r2SCAN predicts that Cs2BaThS4 in P2/m has a lattice constant a of 7.786 Å, a lattice constant b of 4.388 Å and a lattice constant c of 8.463 Å.
r2SCAN gives Pb substituting for In in Au2Zn2In in I4/mmm (1 in 5) a lattice constant a of 3.762 Å, a lattice constant c of 13.14 Å, a mean distance from the doped site to its 8 nearest neighbours of 3.151 Å and a change in volume per atom of 1.229 %.
r2SCAN gives a W_Ta center (next to 8 Ta) in Ta8Pt in Fmmm (1 in 32) a lattice constant a of 4.650 Å, a lattice constant b of 9.903 Å, a lattice constant c of 13.70 Å, a mean distance from the doped site to its 8 nearest neighbours of 2.802 Å and a change in volume per atom of -0.351 %.
r2SCAN predicts that vanadium replacing Pb (site 2 of 2) in PtNiPb2O6 in R3 (1 in 6) (remark: not the ground state) has a lattice constant a of 5.518 Å, a lattice constant c of 13.69 Å, a mean distance from the doped site to its 6 nearest neighbours of 1.945 Å and a change in volume per atom of -3.314 %.